First-principles data

Q: What does scalar-relativistic ωB97M-V give for an isolated pair of neutral Si and Ag atoms (lowest electronic state found, relative to the separate atoms) (remark: not checked against measurements)?
A: The pair interaction energy at an interatomic distance of 1.1 Å is 63.09 eV, the pair interaction energy at an interatomic distance of 1.2 Å is 39.47 eV, the pair interaction energy at an interatomic distance of 1.3 Å is 24.90 eV, the pair interaction energy at an interatomic distance of 1.4 Å is 15.67 eV, the pair interaction energy at an interatomic distance of 1.5 Å is 9.535 eV and the pair interaction energy at an interatomic distance of 1.6 Å is 5.481 eV.